First-principles data

Si0.5Ge0.5(100), with OH on each dimer's Si and H on its Ge, on alternate sides of the row, after replacing 0.8 OH per nm² by F, reaction OH(surface) + HF(g) → F(surface) + H2O(g), 1.23 nm² cell by HSE06//r2SCAN+rVV10 (remark: r2SCAN+rVV10 missed its lab check on metals; one random arrangement of the alloy) => average reaction energy from zero to this coverage -0.41 eV